NH2* dissociation to NH* + H* at the (111) surface of iridium by r2SCAN+rVV10//rev-vdW-DF2 (remark: the same calculation in rev-vdW-DF2 missed its lab check) => energy barrier for the surface reaction from the adsorbed initial state 1.05 eV
wurtzite gallium(III) nitride in P6_3mc, Ni interstitial defect, charge +2, spin 1, about C3v symmetry, nucleus: Ni with 6 N at 2.08 to 2.33 Å and 6 Ga at 2.29 to 2.63 Å, part of the defect and with the most spin by r2SCAN on HSE06 geometries (remark: not checked against measurements) => nuclear quadrupole coupling constant e²qQ/h of ⁶¹Ni -1.25 MHz
splitting off of C from adsorbed CNH2, leaving adsorbed NH2, on Si-terminated tetragonal WSi2(112) by harmonic transition-state theory on optB88-vdW//rev-vdW-DF2 (remark: the same calculation in rev-vdW-DF2 missed its lab check on barriers; the surface itself rearranges) => log10 of the rate constant of the forward reaction in s⁻¹ at 200 °C 3.4, log10 of the rate constant of the forward reaction in s⁻¹ at 300 °C 5.0, log10 of the rate constant of the forward reaction in s⁻¹ at 400 °C 6.1, log10 kb (s⁻¹ per site, unit coverages) at 300 °C -1.0
the reaction Ir(acac)3(g) + AlI3(g) + 21/2 H2(g) → IrAl(s) + 15/2 C2H4(g) + 3/2 I2(g) + 6 H2O(g), acac: acetylacetonate by ωB97M-V with measured sublimation enthalpies and rev-vdW-DF2's formation energy of the solid (remark: this method missed its lab check) => heat of reaction at 298 K (ΔH) 1.35 eV
hydroxylated α-Al2O3(0001) slab bearing 15.3 bridging OH per square nanometer of surface, band of the C-H stretch of CH3 bonded to O (one mode per cell) at the reacting site after the step O-H* + Hf(OMe)4 → O-Hf(OMe)3* + MeOH, 1.4 nm² per periodic cell by r2SCAN+rVV10 (remark: not checked against measurements; the product may have lower forms) => IR intensity per cell from the dynamic dipole normal to the surface 6.6 km/mol
hydroxylated m-ZrO2(-111) with 4.5 bridging OH/nm², reaction C2H3O2* + H2 → AcOH + H* at a full inhibitor layer of acetic acid (bound by AcOH + OH* → C2H3O2* + H2O; 4.5 per nm²), 1.33 nm² supercell, gas pressure 10 Pa by transition-state theory on optB88-vdW//r2SCAN+rVV10 (remark: r2SCAN+rVV10 missed its lab check on layers' densities and losses; with estimated vibrations) => activation energy from the local Arrhenius slope for gaseous product desorption at 250 °C 1.36 eV, decadic logarithm of the rate constant for release of the gaseous product from the surface in s⁻¹ at 250 °C 4.6
aqueous cleavage of the Si-O bond of Si(CH2NH2)(OH)2-OSiH3 (a cluster model of a low-k film or a silane's monolayer) by acid hydrolysis with H3O⁺, associative pathway, 3 additional explicit waters, etchant concentration 1 mol/L by ωB97M-V/C-PCM//B3LYP-D4 (remark: this method missed its lab check) => Gibbs free energy barrier at 25 °C (largest rise from the reactants or any preceding minimum) 77.7 kJ mol⁻¹, log₁₀(k_TST/s⁻¹) per bond (25 °C, [etchant] = 1 M) -0.8
Y-substituted wurtzite AlN (33.3% cation-site substitution), fully relaxed, one Al32Y16N48 SQS, uniform switching through the layered hexagonal (P6_3/mmc) structure by r2SCAN+rVV10 => transition-state cell volume normalised by the number of cation sites 24.44 Å3, c/a (TS) 1.295, theoretical VBM–CBM gap (at the transition state) 1.86 eV
clean NiAl(110), F atom (bonded to C; one of 6 alike) of intact adsorbed hexafluoroacetylacetone (enol), surface coverage 1.08 nm⁻² by RPBE ΔSCF on r2SCAN+rVV10 geometries (remark: not checked against measurements) => core-level F 1s binding-energy shift (relative to F bonded to C in gaseous Hhfac, 1.34 Å from its heavy neighbour, after adding the adsorbate-free surface's work function) -2.22 eV
metathesis reaction NbF5 + SiH2I2 → NbF4I + SiH2FI in the gas phase by ωB97M-V//ωB97X-D3(BJ) => Eckart transmission coefficient for the highest-energy transition state at 100 °C 1, Eckart transmission coefficient for the highest-energy transition state at 200 °C 1, Eckart transmission coefficient for the highest-energy transition state at 300 °C 1, Eckart transmission coefficient for the highest-energy transition state at 400 °C 1
electron-induced heterolytic cleavage MoO2Cl(OH) → MoOCl(OH)⁺ + O⁻ in the gas phase by r2SCAN-D4//ωB97X-D3(BJ) (remark: not checked against measurements) => Eth (thermochemical, 0 K) 13.53 eV
InMe3 adsorbed on aminated monoclinic HfO2(001), with 3.8 bridging NH2 and 3.8 bridging OH per nm², intact molecule, surface coverage 0.95 nm^-2 by rev-vdW-DF2//r2SCAN+rVV10 (remark: not checked against measurements; the surface is metastable, as it has a lower form) => adsorbate binding energy Eb (more negative = stronger binding) -0.87 eV
uncharged aqueous species [Cu(C2H3O2)(OH)(H2O)3], square pyramidal, doublet, ligand bound by 1 carboxyl O; ligand, in any protonation state: acetate by B3LYP-D4/C-PCM with no outer waters => highest normal-mode frequency (harmonic) 3840 cm⁻¹
amorphous InGaZnO4 with a low mass density of 5.24 g cm⁻³, H atom (neighbours Ga at 1.68 Å (which has 4 O), Zn at 1.97 Å (2 O); nearest O at 2.55 and 2.59 Å) at an O vacancy holding one H (charge -1; as H on metal; the missing O was bonded to 1 In, 1 Ga and 1 Zn; nearest metals Zn at 1.5 Å, Ga at 1.9 Å, In at 2.2 Å, Zn at 2.7 Å and In at 3.1 Å) by HSE06 on r2SCAN geometries (remark: such values missed their lab check, which had only other elements; a learned potential made the glass; metals trap two of the electrons, and in HSE06 such forms are almost never as stable as charge +1) => ²H quadrupole coupling constant C_Q 0.053 MHz, asymmetry ηQ of the quadrupole coupling tensor 0.24
a-SiO2 (4.1 OH/nm²), reaction O-[C3H9Si]* + Mo(NMe2)4 → O-Mo(NMe2)3* + [C3H9Si]NMe2 (Mo(NMe2)4 = tetrakis(dimethylamido)molybdenum) at a full inhibitor layer of (dimethylamino)trimethylsilane (bound by SiMe3(NMe2) + H* → SiC3H9* + C2H7N; 2.8 per nm²), less one molecule per cell,, 1.45 nm² supercell, gas pressure 10 Pa by transition-state theory on HSE06-D3(BJ)//r2SCAN+rVV10 (remark: not checked against measurements; from a constrained structure, not a true saddle; one patch of a glass that a learned potential made; the slab has a lower form; with estimated vibrations) => log10 k_fwd (k_fwd in s⁻¹, adsorbed reactant) at 250 °C -15.6
GaAs in F-43m, under a constant hydrostatic tension of 2 GPa by RPBE => lattice parameter along the a axis 5.883 Å [measured: GaAs (F-43m): a = 5.65 Å (unstrained)]